Computed values

| crystal | space group | method | calculated band gap [eV] |
|---|---|---|---|
| TaRhCo2 | P4/mmm | DFT (LDA) | 0.0 |